Q: What does MVS give for ZrMoSe3Te in P3m1?
A: The density of states within about 0.4 eV of the Fermi energy is 0.351 states/eV per atom.

Q: What does optPBE-vdW give for Li2IrCl6 in R-3?
A: The density of states within about 0.4 eV of the Fermi energy is 0.620 states/eV per atom, the spin polarisation of the electronic states near the Fermi level is -29.48 % and the maximum spin magnetic moment on a single atom is 0.567 μ_B.

Q: What does HSE06 give for Ag substituting for Rh in Y4RhAl in F-43m (1 in 4)?
A: The density of states within about 0.4 eV of the Fermi energy is 0.677 states/eV per atom.

Task: estimate the HSE06 result for BaCu2InS4 in I-42m.
Answer: density of states within about 0.4 eV of the Fermi energy 0.277 states/eV per atom

Task: estimate the PBEsol result for the Va(Mn)^× defect in orthorhombic TaVMn in Imma (36-atom host supercell) (remark: doubtful: the cells may be in different spin or electronic states, so their differences needn't come from the stated change).
Answer: density of states within about 0.4 eV of the Fermi energy 1.008 states/eV per atom

Q: What does HSE06 give for the Pt(Ag) defect (next to 8 Ag, 2 Al and 2 In) in tetragonal ordered Ag3In0.5Al0.5 in P4/mmm (substituted fraction x = 1/24)?
A: The density of states within about 0.4 eV of the Fermi energy is 0.279 states/eV per atom.

Task: estimate the HSE06 result for the Li(Pd) defect (site 6 of 7) in triclinic Pd13B2 in P-1 (substituted fraction x = 1/26).
Answer: density of states within about 0.4 eV of the Fermi energy 0.424 states/eV per atom

Q: What does PBEsol give for Sc6Sb2P in P-62m?
A: The density of states within about 0.4 eV of the Fermi energy is 1.211 states/eV per atom, the G_Hill is 56.29 GPa, the Young's modulus E in the Hill approximation is 139.4 GPa, the second-order elastic constant C11 is 162.4 GPa, the second-order elastic constant C12 is 54.09 GPa and the second-order elastic constant C13 is 55.79 GPa.

Task: estimate the PBEsol result for the Pb(Al) defect in cubic V3Al2C in P4132 (substituted fraction x = 1/8).
Answer: density of states within about 0.4 eV of the Fermi energy 0.582 states/eV per atom

Task: estimate the r2SCAN+SOC result for the Ir(Ru) defect (next to 7 Al and 1 Mo) in orthorhombic MoRu6Al5 in Immm (substituted fraction x = 1/12).
Answer: density of states within about 0.4 eV of the Fermi energy 0.418 states/eV per atom

Task: estimate the HSE06 result for the Hf(Ti) defect in hexagonal La3TiSb5 in P63/mcm (substituted fraction x = 1/4) (remark: doubtful).
Answer: density of states within about 0.4 eV of the Fermi energy 0.244 states/eV per atom

Task: estimate the PBEsol result for orthorhombic Ta5MoSi8 in Amm2.
Answer: density of states within about 0.4 eV of the Fermi energy 0.431 states/eV per atom and alloy formation enthalpy from the I4/mmm parent compounds Mo3Si4 and Ta3Si4 1.725 meV atom⁻¹

Q: What does HSE06 give for the K(Sr) defect in tetragonal ordered Sr0.5Ca0.5Ag in P4/mmm (substituted fraction x = 1/8)?
A: The density of states within about 0.4 eV of the Fermi energy is 0.585 states/eV per atom.

Q: What does mBEEF give for Zr2PtGa3 in P63/mmc?
A: The density of states within about 0.4 eV of the Fermi energy is 0.731 states/eV per atom.

Q: What does LDA give for the Va(V)^× defect (next to 4 Mo and 4 V) in cubic V3Mo in Fm-3m (32-atom host supercell)?
A: The density of states within about 0.4 eV of the Fermi energy is 1.297 states/eV per atom.

Task: estimate the BEEF-vdW result for the Sn(Nb) defect (next to 1 C and 5 N) in monoclinic Ti5Nb3C2N6 in Pm (substituted fraction x = 1/6).
Answer: density of states within about 0.4 eV of the Fermi energy 0.435 states/eV per atom

Task: estimate the vdW-DF2 result for monoclinic SrCa2Cu2 in Cc.
Answer: density of states within about 0.4 eV of the Fermi energy 0.673 states/eV per atom

Q: What does HSE03 give for the v(Al)^× defect (site 4 of 4) in tetragonal ScHf2Al9 in P4/mmm (24-atom host supercell)?
A: The density of states within about 0.4 eV of the Fermi energy is 0.316 states/eV per atom.

Q: What does r2SCAN+SOC give for the As(i)^× defect in tetragonal La4AsTe7 in P-4m2 (24-atom host supercell) (remark: doubtful: the cell's symmetry or starting geometry may have kept it from a lower structure)?
A: The density of states within about 0.4 eV of the Fermi energy is 0.316 states/eV per atom.

Q: What does PBEsol give for the Pt(Ni) defect in cubic Pd7Ni in Fm-3m (substituted fraction x = 1/4)?
A: The density of states within about 0.4 eV of the Fermi energy is 1.635 states/eV per atom, the spin polarisation of the electronic states near the Fermi level is -22.32 % and the maximum spin magnetic moment on a single atom is 0.958 μ_B.

Task: estimate the HSE06 result for the v(Ni)^× defect in hexagonal CrNi3 in P63/mmc (24-atom host supercell).
Answer: density of states within about 0.4 eV of the Fermi energy 0.347 states/eV per atom, spin polarisation of the electronic states near the Fermi level -9.37 %, total spin magnetic moment of the cell 10.32 μ_B and maximum spin magnetic moment on a single atom 3.621 μ_B

Q: What does HSE06 give for the v(Cu)^× defect (site 2 of 2) in hexagonal Cu6ZnGa in P-6m2 (24-atom host supercell)?
A: The density of states within about 0.4 eV of the Fermi energy is 0.214 states/eV per atom.

Task: estimate the r2SCAN result for the Ag(Pd) defect in monoclinic PdNi4Cu3 in P2/c (substituted fraction x = 1/4).
Answer: density of states within about 0.4 eV of the Fermi energy 0.872 states/eV per atom, total spin magnetic moment of the cell 10.5 μ_B and maximum spin magnetic moment on a single atom 0.719 μ_B

Task: estimate the r2SCAN+D3(BJ)-ATM result for rhombohedral Sc5C in R-3m.
Answer: density of states within about 0.4 eV of the Fermi energy 1.212 states/eV per atom